Task: estimate the ωB97M-V//ωB97X-D3(BJ) result for gaseous TaMeCl2⁻ (anion of: dichloro(methyl)tantalum) (remark: a ground state's spin is unsure).
Answer: lowest-energy spin multiplicity 2

Task: estimate the r2SCAN ΔSCF on r2SCAN+rVV10 geometries result for a Br atom (bonded to Al of the surface) of reacted HBr (split into Br (on Al) and H (on N)) on bare AlN(10-10) surface (surface coverage 1.08 nm⁻²) (remark: its lab check passed, but had no case like this; other products may be lower).
Answer: Br 3d5/2 BE (vs. E_vac of the adsorbate-free surface, one-point calibration to experiment) 73.64 eV

Q: What does r2SCAN molecular dynamics give for a primary O recoil in O2 Si1 (α-quartz structure, PKA coordinated by 2 Si, 180-atom supercell, T = 0 K, recoil direction ~3° from [11-20] and 22° from the direction to a bonded neighbor, impact parameter 0.3 Å to the O atom 4.9 Å ahead, single trajectory at a PKA energy of 39.1 eV)?
A: The recoil atom kinetic energy after 2.59 fs is 27.78 eV, the recoil atom kinetic energy after 3.66 fs is 17.58 eV, the recoil atom kinetic energy after 5.53 fs is 13.53 eV, the recoil atom kinetic energy after 8.81 fs is 14.80 eV, the recoil atom kinetic energy after 13 fs is 12.88 eV and the recoil atom kinetic energy after 18.38 fs is 10.93 eV.

Q: What does r2SCAN+rVV10 on rev-vdW-DF2 geometries give for an ordered monolayer of the thiol C12H10S (R-SH → RS* + H*, R = biphenyl-4-yl, H* on a surface anion) on bare (001)-oriented monoclinic HfO2 surface (2.53 molecules per square nanometre, with 2 in the computational cell) (remark: this kind of calculation missed its lab check; such changes were mostly too negative; includes a rearrangement of the surface)?
A: The work function shift ΔΦ on coating (vacuum-level step, excluding band bending) is -0.54 eV.

Task: estimate the r2SCAN ΔSCF on r2SCAN+rVV10 geometries result for an O atom (bonded to C, and to Mo of the surface) of intact adsorbed CO2 on Mo(110) with one threefold-site O atom per two top-layer Mo atoms (2×1 periodicity) (surface coverage 0.89 nm⁻²) (remark: not checked against measurements).
Answer: ΔEB(O 1s) relative to C-bonded O in CO2 gas with the surface's pre-adsorption work function added -5.84 eV, O 1s binding-energy shift excluding final-state relaxation, relative to O bound to C in gaseous CO2 and aligned to the vacuum level by adding the adsorbate-free work function -1.15 eV and final-state relaxation contribution to the O 1s chemical shift from oxygen bonded to carbon in the free CO2 molecule, vacuum-referenced by adding the adsorbate-free surface's work function -4.69 eV

Q: What does PBE0-D3(BJ)//ωB97X-D3(BJ) give for the gas-phase dissociative electron attachment e⁻ + IrO2Cl2 → IrOCl2⁻ + O (remark: not checked against measurements)?
A: The thermochemical reaction threshold ΔE(0 K) is 0.35 eV.

Task: estimate the r2SCAN+rVV10 result for a tetragonal KNbO3(001) thin film (space group P4mm) with aluminum (001) top and bottom electrodes shorted together (17 cation planes thick, ending in NbO2, fcc Al strained to fit the film, abrupt single-domain model) (remark: the same calculation in HSE06 missed its lab check; sensitive to the k-mesh; carriers spilled into the film in r2SCAN+rVV10, so barriers and fields reflect a pinned band edge, not the interface).
Answer: electron SBH at the interface on the tail side of the polarization vector -0.35 eV, n-type Schottky barrier with polarisation pointing towards the interface -0.34 eV, depth of the valence-band maximum below the electrode Fermi level (P away from the interface) 2.33 eV and Φp (P pointing toward the interface) 2.31 eV

Task: estimate the harmonic transition-state theory on RPBE//rev-vdW-DF2 result for the reaction Hf(HN(CH3)2)(N(CH3)2)(NH)* → Hf(N(CH3)2)(NH)* + HN(CH3)2* on Hf/N-terminated HfN(100) (remark: the program warned about an electronic state).
Answer: log₁₀ of the forward rate constant kf (s⁻¹) at 200 °C 5.4, log₁₀ of the forward rate constant kf (s⁻¹) at 300 °C 6.8, log₁₀ of the forward rate constant kf (s⁻¹) at 400 °C 7.8 and log10 of the reverse rate constant in s⁻¹ at 300 °C, per site at unit coverages 8.5

Q: What does optB88-vdW//rev-vdW-DF2 give for the reaction IrCl3* + B* → IrCl2* + BCl* on the Ir(111) surface (remark: this method puts whole depositions too far uphill; a bond is so stretched that an adsorbate may be little more than its pieces)?
A: The reaction energy relative to isolated adsorbed species, without coadsorbate interactions is -0.96 eV.

Task: estimate the ωB97M-V/SMD//B3LYP-D4 with no outer waters result for [Co(CHO2)(H2O)5]+ (solvent: water) (octahedral, quartet, ligand bound by 1 carboxyl O; ligand, in any protonation state: formate).
Answer: Wiberg index of the cobalt–carboxyl oxygen bond 0.20, minimum Co–water Wiberg bond order 0.15 and largest Co–O(water) Wiberg bond index 0.17

Q: What does optB88-vdW//rev-vdW-DF2 give for HI adsorbed on N-terminated ε-TaN(10-11) (remark: the same calculation in rev-vdW-DF2 missed its lab check on binding energies; some starts fell apart, so it may be short-lived)?
A: The harmonic free energy of adsorption at 10 Pa and 200 °C is -0.06 eV, the harmonic free energy of adsorption at 10 Pa and 300 °C is 0.16 eV and the harmonic free energy of adsorption at 10 Pa and 400 °C is 0.39 eV.

Q: What does r2SCAN+rVV10 give for the band of the antisymmetric Ge-H stretch of GeH3 bonded to Ge (2 modes per cell) at the reacting site after the step GeH4(g) + Cl* → GeH3* + HCl(g) (at a surface Ge atom next to Si) on Cl-terminated Si(001)-(2×1) (slab model with a cell area of 2.4 nm²) (remark: not checked against measurements; this method's intensities are noisy on Si and Ge, and weak ones by twofold or more; the product may have lower forms)?
A: The out-of-plane IR intensity per cell is 1.0 km/mol.

Q: What does r2SCAN meta-GGA give for the fcc Ir(111) / 4 atomic planes of rock-salt TiC(001) / fcc Ir(111) junction (listed from the bottom up, matched at 16:11:16 surface cells, strained by up to 1.3%, each crystal's close-packed rows turned from the last one's by 4° then 4°, the two leads twinned) (remark: this method missed its lab check; an idealized interface; a lower structure may exist)?
A: The adhesion energy between the TiC and the upper Ir is 2.98 J/m².

Q: What does r2SCAN + spin-orbit coupling give for safflorite (CoAs2) (space group #58) (relaxed using the r2SCAN functional, c the shortest axis and b the longest)?
A: The vF (Fermi-surface average) is 4.66 ×10⁵ m/s.

Task: estimate the ωB97M-V//ωB97X-D3(BJ) result for the gas-phase dissociation GeMeI2⁻ → GeMeI + I⁻ (remark: not checked against measurements).
Answer: fragmentation energy at 0 K 1.55 eV

Q: What does rev-vdW-DF2//PBE0-D3(BJ) give for the gas-phase reaction SiBr2I2 → SiBr2 + I2 (remark: the same calculation in ωB97M-V missed its lab check on main-group barriers)?
A: The activation enthalpy at 298 K (one step) is 250.3 kJ mol⁻¹.

Task: estimate the ωB97M-V without VV10//ωB97X-D3(BJ) result for gaseous FeOF (name: fluorooxoiron) (remark: a ground state's spin is unsure).
Answer: dipole moment μ 0.62 D

Task: estimate the r2SCAN meta-GGA result for an O atom (of a hydroxyl; neighbours Ga at 1.86 Å (which has 5 O), In at 2.14 Å (5 O); H at 0.982 Å; 0.98 Å from the defect) at interstitial H (charge -1; as a hydroxyl; nearest metals Ga at 2.3 Å, In at 2.8 Å, In at 2.9 Å, In at 3.2 Å and In at 3.3 Å) in amorphous InGaZnO4 (remark: such values missed their lab check; a learned potential made the glass; it may ionize in a larger cell; metals trap two of the electrons, and in HSE06 such forms are almost never as stable as charge +1).
Answer: ¹⁷O C_Q 6.57 MHz and asymmetry parameter η of the electric field gradient tensor 0.73

Task: estimate the HSE06-D3(BJ)//r2SCAN+rVV10 result for the etch step (*C)2SiH2 + H(g) → (*C)SiH3 + *C• (H• breaking the Si-C back bond, from the Si side; once the site has reacted with 1 H2) on 4H-SiC(0001):H (1 H per top Si) (lateral cell size: 0.98 nm²) (remark: on the hexagonally stacked one of this polytype's two terraces).
Answer: calculated electronic band gap of the thin slab prior to the step, with surface states included 3.40 eV, E_HOMO (slab, before reaction, vs. vacuum) -6.45 eV and slab LUMO energy vs. vacuum before the reaction step -3.05 eV

Task: estimate the DFT-LDA result for wurtzite AlN with Ca on 8.33% of the cation sites and Si on 8.33% of the cation sites ((0001) film at +3% biaxial strain, one quasi-random Al40Ca4Si4N48 cell, single domain) (remark: the same calculation in r2SCAN+rVV10 missed its lab check).
Answer: effective d33 of a film clamped by its substrate, along the film normal 9.43 pm/V

Task: estimate the PBE0-D3(BJ)//ωB97X-D3(BJ) result for gas-phase abstraction from TiBr4 by atomic hydrogen to form TiBr3 and HBr (remark: the same calculation in ωB97M-V missed its lab check on transition metals' reaction enthalpies).
Answer: molar reaction enthalpy ΔrH at T = 298 K -57.5 kJ mol⁻¹

Task: estimate the r2SCAN + a wind-force scattering model result for the impurity-diffusion jump of one zinc atom into a neighboring tungsten vacancy in W (space group #229) (migration path of 2.74 Å, initial-to-final site vector (0.5, 0.5, 0.5) in crystal coordinates) (remark: this method missed its lab check; the calculated sign isn't robust; its sign is often wrong in transition metals).
Answer: electromigration wind-force coefficient K, Z*_wind × ρ, with j parallel to the jump vector (negative = force in the direction of electron flow) -10 μΩ cm

Task: estimate the PBE0-D3(BJ) result for the gas-phase reaction In(NEtMe)3 + H2O → In(NEtMe)2(OH) + HNEtMe (remark: not checked against measurements; the saddle lies below the separated products; the reactants first form a complex; the barrier from the reactants' complex may be much higher).
Answer: one-step activation enthalpy at 298 K relative to the separated reactants -54.6 kJ mol⁻¹ and entropy change from separated reactants to the transition state of one step (298 K, 1 bar) -161 J/(mol K)

Q: What does scalar-relativistic ωB97M-V give for the isolated neutral Co–Sr diatomic system (lowest-energy electronic solution found, vs. two non-interacting atoms) (remark: not checked against measurements)?
A: The pair interaction energy at an interatomic distance of 0.6 Å is 931.1 eV, the pair interaction energy at an interatomic distance of 0.7 Å is 535.1 eV, the pair interaction energy at an interatomic distance of 0.8 Å is 299.4 eV, the pair interaction energy at an interatomic distance of 0.9 Å is 173.0 eV, the pair interaction energy at an interatomic distance of 1 Å is 103.3 eV and the pair interaction energy at an interatomic distance of 1.1 Å is 63.03 eV.

Q: What does ωB97M-V//PBE0-D3(BJ) give for the gas-phase reaction TiCl2(OH)2 → TiCl2(OH) + OH (remark: not checked against measurements)?
A: The bond dissociation enthalpy (BDE) at 298 K is 409.8 kJ mol⁻¹, the ΔrG (298 K, 1 bar) is 363 kJ mol⁻¹, the ΔrG (500 K, 1 bar) is 333 kJ mol⁻¹ and the ΔrG (700 K, 1 bar) is 304 kJ mol⁻¹.

Task: estimate the B2GP-PLYP-D3(BJ)//ωB97X-D3(BJ) result for Br⁻ formation from gaseous MnBr(CO)4 by electron-induced ion-pair dissociation, leaving Mn(CO)4⁺ (remark: not checked against measurements; a ground state's spin is unsure).
Answer: thermochemical reaction threshold ΔE(0 K) 8.00 eV

Task: estimate the LAK on r2SCAN geometries result for a Zn atom (bonded to 3 O; to 4 O without the defect; 3.21 Å from the defect) at interstitial H (charge -1; as a hydroxyl; nearest metals Zn at 2.2 Å, Zn at 2.4 Å, In at 2.6 Å, In at 2.6 Å and In at 2.7 Å) in amorphous indium-zinc oxide (1:1 In:Zn) (remark: such values missed their lab check; a learned potential made the glass; metals trap two of the electrons, and in HSE06 such forms are almost never as stable as charge +1; includes a lasting rearrangement of the glass).
Answer: C_Q(⁶⁷Zn) 23.5 MHz

Q: What does HSE06 on r2SCAN geometries give for an O atom (bonded to 2 Ga and 1 Zn; 2.88 Å from the defect) at interstitial H (charge -1; as a hydroxyl; nearest metals Zn at 2.4 Å, Zn at 2.5 Å, Zn at 2.6 Å, In at 2.8 Å and Zn at 3.1 Å) in amorphous phase of In-Ga-Zn-O with 1:1:2 cation stoichiometry (remark: such values missed their lab check; a learned potential made the glass; it may ionize in a larger cell; metals trap two of the electrons, and in HSE06 such forms are almost never as stable as charge +1)?
A: The ¹⁷O C_Q is 4.71 MHz.

Q: What does rev-vdW-DF2 give for the reaction cyclo[CCHCHCHCHCH]* → cyclo[CCCHCHCHCH]* + H* on Si-terminated hexagonal MoSi2(10-11) (remark: not checked against measurements)?
A: The reaction energy relative to isolated adsorbed species, without coadsorbate interactions is -0.47 eV.

Q: What does RPBE//rev-vdW-DF2 give for Ru(cyclo[CH2CHCHCHCHCH])(CO)3 adsorbed on Ru/Si-terminated CsCl-type RuSi(110) (remark: the same calculation in rev-vdW-DF2 missed its lab check)?
A: The formation energy referenced to solid Ru and gas-phase CH4, H2O and H2 is 13.85 eV.

Task: estimate the ωB97X-D3(BJ) result for the transition state of the gas-phase oxidative addition RhCp + CH4 → RhH(CH3)Cp (triplet path, step 2 of 2).
Answer: unsigned imaginary frequency νi 133 cm⁻¹, overall charge on the first reactant's atoms by Hirshfeld (stockholder) partitioning 0.17 e and spin density summed over the first reactant's atoms 1.79

Q: What does LAK on r2SCAN geometries give for a Ga atom (bonded to 5 O; to 4 O without the defect; 3.88 Å from the defect) at an O vacancy (charge +2; the missing O was bonded to 3 In and 1 Ga; nearest metals Ga at 1.9 Å, In at 2.3 Å, In at 2.5 Å, In at 2.5 Å and In at 3.4 Å) in amorphous indium-gallium oxide (3:1 In:Ga) (remark: such values missed their lab check; a learned potential made the glass; includes a lasting rearrangement of the glass)?
A: The ⁷¹Ga quadrupole coupling C_Q (eQV_zz/h) is -25.6 MHz.